First-principles data

reaction WH2Cp2(g) + 1/4 CH3CH(CH3)OH(g) → W(s) + 7/2 CH3CCH(g) + 1/4 CO(g) / optB88-vdW//rev-vdW-DF2 (remark: this method missed its lab check, putting depositions too far uphill) / electronic reaction energy 4.67 eV / reaction free energy with each gas at 1 bar (200 °C) 2.14 eV / reaction free energy with each gas at 1 bar (300 °C) 1.64 eV / reaction free energy with each gas at 1 bar (400 °C) 1.15 eV
reaction Cu(dmap)2(g) + [Al(N(CH3)2)3]2(g) → Cu(s) + 2 Al(N(CH3)2)2(dmap)(g) + 2 CH3NCH2(g) + H2(g), dmap: 1-dimethylamino-2-propoxide / rev-vdW-DF2 (remark: this method missed its lab check, putting depositions too far uphill) / electronic reaction energy 0.26 eV / reaction free energy with each gas at 1 bar (200 °C) -2.52 eV / reaction free energy with each gas at 1 bar (300 °C) -3.02 eV / reaction free energy with each gas at 1 bar (400 °C) -3.52 eV